First-principles data

When an In atom (neighbours O at 2.07, 2.07, 2.13, 2.18 and 2.25 Å; nearest metal Ga at 2.92 Å; 4.97 Å from the defect) at an O vacancy (charge +1; the missing O was bonded to 1 In and 2 Zn; nearest metals Zn at 2.0 Å, In at 2.2 Å, Zn at 2.9 Å, Ga at 3.1 Å and Ga at 3.3 Å) in low-density non-crystalline InGaZnO4 (mass density 5.24 g/cm³) is calculated with LAK on r2SCAN geometries (remark: a learned potential made the glass; it may ionize in a larger cell; this form is never the stable one in HSE06), the s-orbital spin population in the atom's PAW sphere is 0.007 electrons, the p-electron spin moment of the atom within its PAW sphere is 0.001 electrons and the on-site d spin population (PAW sphere) is 0.000 electrons.

When a Ga atom (neighbours O at 1.80, 1.82, 1.84 and 1.88 Å; nearest metal Ga at 3.01 Å; 4.89 Å from the defect) at an O vacancy (charge +1; the missing O was bonded to 3 Ga; nearest metals Ga at 1.8 Å, Ga at 2.1 Å, Ga at 2.6 Å, Ga at 3.1 Å and Ga at 3.1 Å) in amorphous Ga-Zn-O with Ga:Zn = 5:1 is calculated with HSE06 on r2SCAN geometries (remark: a learned potential made the glass; this form is never the stable one in HSE06), the s-orbital spin population in the atom's PAW sphere is 0.001 electrons, the p-electron spin moment of the atom within its PAW sphere is 0.001 electrons and the on-site d spin population (PAW sphere) is 0.001 electrons.

We ran LAK on r2SCAN geometries on an O atom (neighbours Ga at 1.80 Å (which has 3 O), Ga at 1.89 Å (4 O), Zn at 2.13 Å (4 O); 2.6 Å from the defect) at an O vacancy (charge +1; the missing O was bonded to 1 Ga and 3 Zn; nearest metals Ga at 1.8 Å, Zn at 1.9 Å, Zn at 2.1 Å, Zn at 2.6 Å and Ga at 3.1 Å) in amorphous oxide with a metal composition of In:Ga:Zn = 1:3:6 (remark: a learned potential made the glass; this form is never the stable one in HSE06) and found that its s-orbital spin population in the atom's PAW sphere is 0.011 electrons and its p-electron spin moment of the atom within its PAW sphere is 0.080 electrons.

When an In atom (neighbours O at 2.06, 2.07, 2.11 and 2.20 Å; nearest metal Zn at 3.11 Å; 2.26 Å from the defect) at an O vacancy (charge +1; the missing O was bonded to 2 In and 1 Ga; nearest metals In at 1.6 Å, In at 2.3 Å, Ga at 2.8 Å, Zn at 3.3 Å and Ga at 3.4 Å) in amorphous In-Ga-Zn oxide (In:Ga:Zn = 1:3:2) is calculated with r2SCAN (remark: a learned potential made the glass; this form is never the stable one in HSE06), the s-orbital spin population in the atom's PAW sphere is 0.015 electrons, the p-electron spin moment of the atom within its PAW sphere is 0.026 electrons and the on-site d spin population (PAW sphere) is 0.009 electrons.

When an In atom (neighbours O at 2.04, 2.06, 2.13, 2.18 and 2.27 Å; nearest metal Ga at 3.01 Å; 5.11 Å from the defect) at an O vacancy (charge +1; the missing O was bonded to 2 In and 1 Ga; nearest metals In at 2.0 Å, Ga at 3.1 Å, In at 3.1 Å, Ga at 3.2 Å and Ga at 3.2 Å) in amorphous In-Ga-O with In:Ga = 1:1 is calculated with LAK on r2SCAN geometries (remark: a learned potential made the glass; this form is never the stable one in HSE06), the s-orbital spin population in the atom's PAW sphere is 0.004 electrons, the p-electron spin moment of the atom within its PAW sphere is 0.002 electrons and the on-site d spin population (PAW sphere) is 0.001 electrons.

When an In atom (neighbours O at 2.16, 2.29, 2.32, 2.39 and 2.52 Å; nearest metal Ga at 3.06 Å; 2.62 Å from the defect) with the most spin in its sphere at an O vacancy (charge +1; the missing O was bonded to 1 In, 1 Ga and 1 Zn; nearest metals Ga at 1.9 Å, Zn at 2.0 Å, In at 2.6 Å, In at 3.1 Å and Ga at 3.4 Å) in amorphous oxide with a metal composition of In:Ga:Zn = 1:2:1 is calculated with r2SCAN (remark: a learned potential made the glass; this form is never the stable one in HSE06), the s-orbital spin population in the atom's PAW sphere is 0.217 electrons, the p-electron spin moment of the atom within its PAW sphere is 0.065 electrons and the on-site d spin population (PAW sphere) is 0.000 electrons.

When an H atom (neighbours Zn at 1.69 Å (which has 3 O), Zn at 1.75 Å (4 O); nearest O at 2.53 and 2.77 Å) at an O vacancy holding two H (charge +1; as two H on metals; the missing O was bonded to 1 In and 3 Zn; nearest metals Zn at 1.8 Å, Zn at 2.1 Å, In at 2.1 Å, Zn at 2.6 Å and Zn at 3.5 Å) in amorphous oxide with a metal composition of In:Ga:Zn = 1:1:2 is calculated with HSE06 on r2SCAN geometries (remark: a learned potential made the glass; this form is never the stable one in HSE06), the s-orbital spin population in the atom's PAW sphere is 0.120 electrons.

We ran r2SCAN on a Ga atom (neighbours O at 1.83, 1.84 and 1.96 Å; nearest metal Zn at 3.02 Å; 1.87 Å from the defect) with the most spin in its sphere at an O vacancy (charge +1; the missing O was bonded to 2 Ga and 1 Zn; nearest metals Ga at 1.9 Å, Zn at 1.9 Å, Ga at 2.5 Å, Zn at 3.0 Å and Ga at 3.4 Å) in amorphous Ga-Zn-O with Ga:Zn = 1:1 (remark: a learned potential made the glass; this form is never the stable one in HSE06) and found that its s-orbital spin population in the atom's PAW sphere is 0.090 electrons, its p-electron spin moment of the atom within its PAW sphere is 0.100 electrons and its on-site d spin population (PAW sphere) is 0.009 electrons.

We ran r2SCAN on a Ga atom (neighbours O at 1.79, 1.85, 1.88 and 1.90 Å; nearest metal Zn at 3.05 Å; 7.38 Å from the defect) at an O vacancy holding one H (charge 0; as H on metal; the missing O was bonded to 2 Ga and 2 Zn; nearest metals Zn at 1.7 Å, Ga at 2.1 Å, Zn at 2.4 Å, Ga at 2.5 Å and Ga at 3.5 Å) in amorphous Ga-Zn-O with Ga:Zn = 2:1 (remark: a learned potential made the glass; this form is never the stable one in HSE06) and found that its s-orbital spin population in the atom's PAW sphere is 0.005 electrons, its p-electron spin moment of the atom within its PAW sphere is 0.004 electrons and its on-site d spin population (PAW sphere) is 0.002 electrons.

We ran r2SCAN on a Ga atom (neighbours O at 1.86, 1.87, 1.88 and 1.92 Å; nearest metal Ga at 3.01 Å; 2.22 Å from the defect) at an O vacancy (charge +1; the missing O was bonded to 1 In and 3 Ga; nearest metals Ga at 1.9 Å, Ga at 2.2 Å, Ga at 2.3 Å, In at 2.5 Å and Ga at 3.4 Å) in amorphous In-Ga-O with In:Ga = 1:5 (remark: a learned potential made the glass; this form is never the stable one in HSE06) and found that its s-orbital spin population in the atom's PAW sphere is 0.010 electrons, its p-electron spin moment of the atom within its PAW sphere is 0.009 electrons and its on-site d spin population (PAW sphere) is 0.005 electrons.

We ran LAK on r2SCAN geometries on a Ga atom (neighbours O at 1.85, 1.85, 1.87 and 1.88 Å; nearest metal Ga at 3.09 Å; 4.12 Å from the defect) at an O vacancy (charge +1; the missing O was bonded to 3 Ga; nearest metals Ga at 1.8 Å, Ga at 2.1 Å, Ga at 3.0 Å, Ga at 3.2 Å and Ga at 3.3 Å) in Ga2O3 in the amorphous phase (remark: a learned potential made the glass; this form is never the stable one in HSE06) and found that its s-orbital spin population in the atom's PAW sphere is 0.002 electrons, its p-electron spin moment of the atom within its PAW sphere is 0.002 electrons and its on-site d spin population (PAW sphere) is 0.001 electrons.